According to PBEsol, BaPb4Se5 (Immm) has a formation energy of -0.8 eV atom⁻¹.
At the WC level, WMoRu5Ag (Amm2) (remark: doubtful: it includes the strain energy of another functional's geometry) shows a formation energy of 0.1 eV atom⁻¹.
According to MVS, GaNF (C2/m) (remark: doubtful) has a hole effective mass mh* harmonically averaged over directions of 2.380 m_0.
At the PBEsol level, BaMgAg2As2O8 (P-3) shows a computed min. direct gap of 2.047 eV.
At the r2SCAN level, Ti6Al2O (P-3m1) shows an atomic volume of 15 Å³ per atom.
At the PBEsol level, CuMgAlSe3 (Cm) (remark: doubtful) shows a hole effective mass mh* harmonically averaged over directions of 0.802 m_0.
At the PBEsol level, CaBeSbH (P3m1) shows a formation energy of -0.6 eV atom⁻¹.
At the PBEsol level, Fe2Sn (P-3m1) shows a B0 of 141 GPa.